DFT results

Rb5Ag2F8 (Immm); DFT-PBE; magnetization M: 0.07 μ_B/atom
monoclinic BaReO3 (C2/m); DFT-r2SCAN; magnetization M: 0.00 μ_B/atom